Simulation summary

Q: What does r2SCAN ΔSCF on r2SCAN+rVV10 geometries give for an N atom (in C6H20AlN3; bonded to H, 2 C and Al; donating an H bond to O) of reacted Al(NMe2)3 (turned into C6H20AlN3 (with H2 from the slab, on O)) on amorphous SiO2 with 4.1 OH per nm² (coverage 0.69 per nm²) (remark: its lab check passed, but had no case like this; one small patch, and a learned potential made the glass; the surface is metastable, as it has a lower form; other products may be lower)?
A: The N 1s BE (vs. E_vac of the adsorbate-free surface, one-point calibration to experiment) is 406.05 eV.

Q: What does PBEsol ΔSCF on r2SCAN+rVV10 geometries give for an N atom (bonded to 2 C and Si, and to Hf of the surface) of intact adsorbed SiMe3(NMe2) on am-HfO2 with a surface F concentration of 6.7 at./nm² (adsorbate coverage of 0.84 per nm²) (remark: its lab check passed, but had no case like this; one small patch, and a learned potential made the glass; the surface is metastable, as it has a lower form)?
A: The N 1s BE (vs. E_vac of the adsorbate-free surface, one-point calibration to experiment) is 404.92 eV.

Q: What does PBEsol ΔSCF on r2SCAN+rVV10 geometries give for an N atom (bonded to 3 H, and to Ti of the surface) of intact adsorbed NH3 on bare, unpassivated (001) surface of the C54 polymorph of TiSi2 (adsorbate coverage of 0.64 per nm²) (remark: its lab check passed, but had no case like this; the thin slab distorts; the surface is metastable, as it has a lower form)?
A: The N 1s core-level binding energy (CLBE, Fermi-level reference, aligned to one measured peak) is 400.62 eV.

Q: What does HSE06 ΔSCF on r2SCAN+rVV10 geometries give for a surface N atom (bonded to 2 H and Si, and to Al of the adsorbate; donating an H bond to N; level with the adsorbate-free surface's top heavy atom; one of 2 alike) beside the adsorbed product of the step N-AlMeCl* + NH3 → N-AlCl(NH2)* + CH4 (earlier: AlMe2Cl monomer binds at N-H and loses Me as CH4) on β-Si3N4(0001) surface with 6.0 NH2 and 6.0 NH groups per nm² (adsorbate coverage of 0.67 per nm²) (remark: its lab check passed, but had no case like this; the product may have lower forms)?
A: The N 1s BE (vs. E_vac of the adsorbate-free surface, one-point calibration to experiment) is 402.71 eV and the ΔBE(N 1s) vs. the substrate peak is 2.28 eV.